Calculated properties

Cu2Ta3S6 (Cmc21)
functional: HSE06
calculated band-gap energy: 0.00 eV

Mg8Ir2Sn (Immm)
functional: r2SCAN
calculated band-gap energy: 0.00 eV